manganous phosphate in #14 by r²SCAN+U → free energy of adsorbed OH 1.00 eV, overpotential of oxygen evolution 0.38 V, free energy of the step from OH to O 1.20 eV, distance from 1.6 eV of the free energy of the step from OH to O 0.40 eV
Y2Si in Cmcm by DFT-PBEsol → volume 24.9 Å³/atom